DFT results

formula & system & functional & remark & result \\
\hline
Lu-doped antipolar orthorhombic Pbca ZrO2 with 6.25% Lu on the cation sites and 1.56% charge-compensating O vacancies on the O sites & -2% biaxial strain relative to the polar phase's (001) plane, lowest-energy orientation for this phase, one Zr30Lu2O63 SQS cell & r2SCAN+rVV10 & not checked against measurements & calculated band gap (counting any defect levels) 3.78 eV \\
three-coordinated Si defect (2 × Si, 1 × O neighbors) near the interface of Si(001) with HfO2 & 0.4 Å into the Si from interface 1, the upper (001) face of Si against HfO2, total charge 0, reaction: Si• + H2S → Si-SH + H & HISS + transition-state theory with a kT/h prefactor & one path at one site in one model; the bonds that change differ from those named; the released atom ends up bonded, not free; not checked against measurements & log10 of the zero-point-corrected reverse rate per second (at 125 °C) 7.1; log10 of the zero-point-corrected reverse rate per second (at 400 °C) 9.7 \\
unmodified AlN (10-10) surface & ordered monolayer of the carboxylic acid C13H23F3O2 (R-COOH → RCOO* + H*, R = 12,12,12-trifluorododecyl, H* on a surface anion), grafting density 3.24 molecules/nm², 1 per simulation cell & optB88-vdW on rev-vdW-DF2 geometries & this kind of calculation missed its lab check; such changes were mostly too negative & change in work function on coating (the step in the vacuum level, with no band bending) -0.65 eV \\
the reaction Al(N(CH3)2)3* → Al(N(CH3)2)2* + N(CH3)2* on Al/Ni-terminated NiAl(110) precovered with 1.2 iPr-dad per nm² & 1.64 nm² cell, iPr-dad: 1,4-diisopropyl-1,4-diazabutadiene & rev-vdW-DF2 & this method missed its lab check on clean surfaces' barriers; any barrier to entering the layer is left out & energy of the transition state relative to the gas-phase reactant -1.15 eV \\